Computed values

Task: estimate the r2SCAN meta-GGA result for an ordered alloy with Si on 1 of 8 As sites in GaAs in F-43m (neutral Ga8As7Si cell of symmetry F-43m, in tension along [111], other stresses relaxed).
Answer: tensile stress (true) at 1% extension 1.11 GPa, tensile stress (true) at 2.5% extension 2.86 GPa, tensile stress (true) at 5% extension 5.66 GPa, tensile stress (true) at 7.5% extension 8.31 GPa, tensile stress (true) at 10% extension 10.6 GPa and tensile stress (true) at 12.5% extension 12.4 GPa

Task: estimate the RPBE result for cubic Al in Fm-3m (uniaxial strain ε$_{zz}$, z ⊥ (100), ε$_{xx}$ = ε$_{yy}$ = ε$_{xy}$ = 0) (remark: past the first instability in r2SCAN).
Answer: tensile stress (true) at 24% extension 11.1 GPa, tensile stress (true) at 27% extension 11.5 GPa, tensile stress (true) at 30% extension 11.7 GPa, tensile stress (true) at 33% extension 11.8 GPa, tensile stress (true) at 36% extension 11.7 GPa and tensile stress (true) at 39% extension 11.5 GPa

Q: What does DFT (PBEsol) give for hexagonal TaN in P-6m2 (WC prototype, tensile loading in the [0001] direction at a fixed negative pressure of magnitude 2 GPa, other stresses relaxed, stress and strain referenced to the hydrostatic state) (remark: past the first instability in r2SCAN)?
A: The tensile stress (true) at 32.5% extension is 115.4 GPa, the tensile stress (true) at 35% extension is 113.9 GPa and the tensile stress (true) at 37.5% extension is 111.1 GPa.

Q: What does RPBE give for an ordered alloy with Ge substituting for 1 of 8 Si atoms in Si in Fd-3m (Si$_{7}$Ge (P-43m), uncharged cell, stretched in the [111] direction with all other strains free to relax)?
A: The tensile stress (true) at 15% extension is 17.0 GPa, the tensile stress (true) at 17.5% extension is 17.4 GPa, the tensile stress (true) at 20% extension is 17.2 GPa and the tensile stress (true) at 22.5% extension is 16.1 GPa.